Within HSE06 hybrid DFT, a defect pair of an O interstitial and Hf-site Si in ferroelectric orthorhombic hafnium dioxide (charge -1, spin 1/2, about C1 symmetry, nucleus: O with 1 Si at 1.77 Å and 2 Hf at 2.15 to 2.34 Å, 2.48 Å from the atom with the most spin) (remark: this charge is never the stable one; the electron may be partly the host's own) is found to have a ¹⁷O HFC principal value A_ii (lowest in magnitude) of -5.96 MHz, a ¹⁷O principal hyperfine coupling constant (middle by magnitude) of -5.98 MHz, an oxygen-17 hyperfine interaction tensor eigenvalue farthest from zero of -23.6 MHz and an A_iso^core(¹⁷O) of 4.68 MHz.
A defect pair of Hf-site Y and Hf-site Ti in HZO (Pc, No. 7) (polar orthorhombic phase, Hf and Zr in alternate (001) planes, charge 0, spin 1/2, about C1 symmetry, nucleus: O with 1 Hf at 2.13 Å, 1 Ti at 2.14 Å, 1 O at 2.26 Å and 1 Zr at 2.27 Å, with the most spin) was studied in HSE06 hybrid DFT (remark: a lower, rearranged state exists), where its ¹⁷O HFC principal value A_ii (lowest in magnitude) equals 33.5 MHz, its ¹⁷O principal hyperfine coupling constant (middle by magnitude) equals 35.8 MHz, its oxygen-17 hyperfine interaction tensor eigenvalue farthest from zero equals -253 MHz and its A_iso^core(¹⁷O) equals 83.1 MHz.
Within HSE06 hybrid DFT, Ag on Al's site in α-Al2O3 (R-3c) (charge 0, spin 1, about C3 symmetry, nucleus: O with 4 Al at 1.85 to 1.97 Å, 4.73 Å from the atom with the most spin, mean of 3 alike) is found to have a ¹⁷O HFC principal value A_ii (lowest in magnitude) of -0.51 MHz, a ¹⁷O principal hyperfine coupling constant (middle by magnitude) of -0.53 MHz, an oxygen-17 hyperfine interaction tensor eigenvalue farthest from zero of -3.62 MHz and an A_iso^core(¹⁷O) of 0.77 MHz.
Within HSE06 hybrid DFT, Al on Sn's site next to In on Sn's site in rutile SnO2 (P42/mnm) (charge -1, spin 1/2, about Cs symmetry, nucleus: O with 1 Al at 2.06 Å, 1 Sn at 2.18 Å and 1 In at 2.31 Å, with the most spin) is found to have a ¹⁷O HFC principal value A_ii (lowest in magnitude) of 78.3 MHz, a ¹⁷O principal hyperfine coupling constant (middle by magnitude) of 80.2 MHz, an oxygen-17 hyperfine interaction tensor eigenvalue farthest from zero of -314 MHz and an A_iso^core(¹⁷O) of 113 MHz.